Computed values

At the r2SCAN level, AgIn3Sn2 (Cmmm) shows an absorption of a small sphere in water (400 to 700 nm) of 4.2 μm²/μm³ and an absorption of a small sphere in water (700 to 1350 nm) of 1.3 μm²/μm³.
According to r2SCAN, SrPd5Ag7 (Imm2) has an absorption of a small sphere in water (400 to 700 nm) of 24 μm²/μm³ and an absorption of a small sphere in water (700 to 1350 nm) of 5.9 μm²/μm³.
At the r2SCAN level, Hf2Zn2In (P4/mbm) shows an absorption of a small sphere in water (400 to 700 nm) of 13 μm²/μm³ and an absorption of a small sphere in water (700 to 1350 nm) of 4.0 μm²/μm³.
According to r2SCAN, AgAl3 (P2/c) has an absorption of a small sphere in water (400 to 700 nm) of 7.1 μm²/μm³ and an absorption of a small sphere in water (700 to 1350 nm) of 1.6 μm²/μm³.
According to r2SCAN, CaHfAu2 (P4/mmm) has an absorption of a small sphere in water (400 to 700 nm) of 24 μm²/μm³ and an absorption of a small sphere in water (700 to 1350 nm) of 8.4 μm²/μm³.
At the r2SCAN level, PuS2 (P4/nmm) shows an absorption of a small sphere in water (400 to 700 nm) of 23 μm²/μm³ and an absorption of a small sphere in water (700 to 1350 nm) of 7.8 μm²/μm³.
At the r2SCAN level, La5Ru2Sb (I4/mcm) shows an absorption of a small sphere in water (400 to 700 nm) of 14 μm²/μm³ and an absorption of a small sphere in water (700 to 1350 nm) of 5.1 μm²/μm³.
At the r2SCAN+rVV10 level, CaLaSe2 (I41/amd) shows an absorption of a small sphere in water (400 to 700 nm) of 11 μm²/μm³ and an absorption of a small sphere in water (700 to 1350 nm) of 28 μm²/μm³.